First-principles data

1. SiH₃CH₃* → CH₃* + SiH₃* on tetragonal MoSi₂(112) (Si-terminated) with 4.0 N(CH₃)₂/nm² preadsorbed, 1.24 nm² cell: harmonic transition-state theory on rev-vdW-DF2 (remark: this method missed its lab check on clean surfaces' barriers; the barrier may be too low, as DFT didn't follow the whole path) lg(k_fwd/s⁻¹) at 200 °C -6.6, lg(k_fwd/s⁻¹) at 300 °C -3.2, lg(k_fwd/s⁻¹) at 400 °C -0.8, log₁₀ of the reaction probability per gas-surface collision at 300 °C, without blocking by the layer -16.0
2. Ir(acac)3* → Ir(acac)2* + acac* on acac-modified Ir(211) (acac coverage 1.1 nm⁻²), 1.82 nm² cell, acac: acetylacetonate: harmonic transition-state theory on optB88-vdW//rev-vdW-DF2 (remark: the same calculation in rev-vdW-DF2 missed its lab check on clean surfaces' barriers; DFT didn't follow the whole path; may be too fast, as any rise to the separated fragments isn't counted) lg(k_fwd/s⁻¹) at 200 °C 0.9, lg(k_fwd/s⁻¹) at 300 °C 3.1, lg(k_fwd/s⁻¹) at 400 °C 4.6
3. the reaction CH3CH2OH* → CH3CH2O* + H* on Rh(111) precovered with 1.9 (Cp) per nm², 1.57 nm² cell: harmonic transition-state theory on rev-vdW-DF2 (remark: this method missed its lab check on clean surfaces' barriers) lg(k_fwd/s⁻¹) at 200 °C 7.8, lg(k_fwd/s⁻¹) at 300 °C 8.7, lg(k_fwd/s⁻¹) at 400 °C 9.2, base-10 logarithm of the per-site reverse rate constant in s⁻¹ at 300 °C and unit coverages 6.4
4. the reaction Hf(NH2)F* → HfF* + NH2* on Hf/N-terminated HfN(100): harmonic transition-state theory on r2SCAN+rVV10//rev-vdW-DF2 (remark: the same calculation in rev-vdW-DF2 missed its lab check on barriers) lg(k_fwd/s⁻¹) at 200 °C -4.4, lg(k_fwd/s⁻¹) at 300 °C -1.4, lg(k_fwd/s⁻¹) at 400 °C 0.7, base-10 logarithm of the per-site reverse rate constant in s⁻¹ at 300 °C and unit coverages 9.9
5. dissociation of adsorbed CH₃CH(CH₃)OH into adsorbed CH₃CH(CH₃)O and H on C₂H₅-precovered Ru(0001) (4.9 C₂H₅ per nm²), 1.02 nm² cell: harmonic transition-state theory on rev-vdW-DF2 (remark: this method missed its lab check on clean surfaces' barriers; the layer has a lower arrangement that the search missed; the search may have missed a lower arrangement of the layer; may be too fast, as any rise to the separated fragments isn't counted) lg(k_fwd/s⁻¹) at 200 °C 8.2, lg(k_fwd/s⁻¹) at 300 °C 9.0, lg(k_fwd/s⁻¹) at 400 °C 9.6
6. SiHCH₃* → CH₃* + SiH* step on the Ni/Si-terminated NiSi(010) slab (bulk axes ordered b < a < c): harmonic transition-state theory on optB88-vdW//rev-vdW-DF2 (remark: the same calculation in rev-vdW-DF2 missed its lab check on barriers) lg(k_fwd/s⁻¹) at 200 °C 3.2, lg(k_fwd/s⁻¹) at 300 °C 4.8, lg(k_fwd/s⁻¹) at 400 °C 5.9, base-10 logarithm of the per-site reverse rate constant in s⁻¹ at 300 °C and unit coverages 4.3
7. bond scission in (CH₃)₂NNH₂* to give N(CH₃)₂* and NH₂* on Mo(110) with a pre-existing (CH₃)₃CN adlayer of density 2.9 nm⁻², 1.75 nm² cell: harmonic transition-state theory on rev-vdW-DF2 (remark: this method missed its lab check on clean surfaces' barriers; may be too fast, as any rise to the separated fragments isn't counted) lg(k_fwd/s⁻¹) at 200 °C 9.2, lg(k_fwd/s⁻¹) at 300 °C 9.7, lg(k_fwd/s⁻¹) at 400 °C 10.1
8. AlHCl₂(a) → AlCl₂(a) + H(a) on the Co(0001) facet: harmonic transition-state theory on r2SCAN+rVV10//rev-vdW-DF2 (remark: the same calculation in rev-vdW-DF2 missed its lab check on barriers; a bond is so stretched that an adsorbate may be little more than its pieces; no saddle, as the path falls straight to the products) lg(k_fwd/s⁻¹) at 200 °C 12.4, lg(k_fwd/s⁻¹) at 300 °C 12.3, lg(k_fwd/s⁻¹) at 400 °C 12.2